With hybrid DFT (HSE06), we obtain for the Ge–S complex (Ge_Si–S_O) in α-quartz O2Si (P3_221, #154) (charge -1, spin 1/2, about C1 symmetry, nucleus: Ge with 3 O at 1.81 to 1.84 Å and 1 S at 2.39 Å, part of the defect and with the most spin) (remark: a lower, rearranged state exists; the isotropic part lacks core polarization) a principal HFCC A(⁷³Ge), smallest in magnitude of -706 MHz, a ⁷³Ge hyperfine principal value A2 (ordered by magnitude) of -711 MHz and a ⁷³Ge A-tensor eigenvalue of largest magnitude of -743 MHz.
Calculations on the Ge–N complex (Ge_Y–N_O) in cubic O3Y2 (Ia-3, #206) (charge +3, spin 1/2, on the Y site with 6 O at a mean 2.28 Å, about C1 symmetry, nucleus: Ge with 4 O at 1.85 to 1.94 Å and 1 N at 1.90 Å, part of the defect, 1.9 Å from the atom with the most spin) with hybrid DFT (HSE06) (remark: the isotropic part lacks core polarization) yield a principal HFCC A(⁷³Ge), smallest in magnitude of 21.8 MHz, a ⁷³Ge hyperfine principal value A2 (ordered by magnitude) of 22.1 MHz and a ⁷³Ge A-tensor eigenvalue of largest magnitude of 23.5 MHz.
Calculations on the Ge–vacancy complex (Ge_Ga–Va_N) in wurtzite GaN (charge +1, spin 1/2, about C3v symmetry, nucleus: Ge with 3 N at 1.92 Å, part of the defect and with the most spin) with hybrid DFT (HSE06) (remark: the isotropic part lacks core polarization) yield a principal HFCC A(⁷³Ge), smallest in magnitude of -415 MHz, a ⁷³Ge hyperfine principal value A2 (ordered by magnitude) of -415 MHz and a ⁷³Ge A-tensor eigenvalue of largest magnitude of -456 MHz.
Calculations on a Ni-for-Ge substitution in tetragonal GeO2 (charge -2, spin 1, about D2h symmetry, nucleus: Ge with 6 O at 1.81 to 1.96 Å, 3.39 Å from the atom with the most spin, mean of 4 alike) with hybrid DFT (HSE06) (remark: the isotropic part lacks core polarization) yield a principal HFCC A(⁷³Ge), smallest in magnitude of -0.90 MHz, a ⁷³Ge hyperfine principal value A2 (ordered by magnitude) of -1.01 MHz and a ⁷³Ge A-tensor eigenvalue of largest magnitude of -1.22 MHz.